First-principles data

formula	space group	system	theory	result
(11-20)-oriented rosiaite-type MnO6Sb2 surface	-	10.4 Å thick layer	LDA+U	largest spin moment on one atom 4.668 μB
AgAu2Cu2Ni4	Cm, no. 8	-	EAM (force field)	shear modulus (Hill average) 28.70 GPa; Young's modulus (Hill average) 79.65 GPa; highest zone-centre vibration of the computed cell 225.0 cm⁻¹; energy of mixing from Ni4Au2Ag3 and Ni4Au2Cu3 in the C2/m structure 9.001 meV/atom; Poisson's ratio (Hill average) 0.387; longitudinal speed of sound in a polycrystal 3.617 km/s
Pb2Se3Sr	C2/m, no. 12	-	HISS	theoretical band gap 1.71 eV
AgCu4In	F-43m, no. 216	point defect Va_Cu^×, 24-atom supercell, referenced to the pure elements	PBEsol	formation energy 0.91 eV